Calculated properties

Calculations on H at an interstitial site (H_i) in SC16 ClCu with r²SCAN, against HSE06's band edges yield a defect's deepest level, from the nearer band edge of 0.49 eV, a defect's donor level, below the conduction-band bottom of 1.79 eV and an interstitial hydrogen's acceptor level above the valence-band top of 1.69 eV.